Simulation summary

Within r2SCAN+rVV10, AgBiCa$_{2}$ (space group P4/mmm) is found to have a width of hyperbolic range of 0.00 eV and a mean interband ε2 from 800 to 2500 nm of 24.
Within r2SCAN meta-GGA, NiPd$_{2}$Y$_{3}$ (space group P4/mmm) is found to have a permittivity at 633 nm (ε1) of -4.9 and a permittivity at 633 nm (ε2) of 9.6.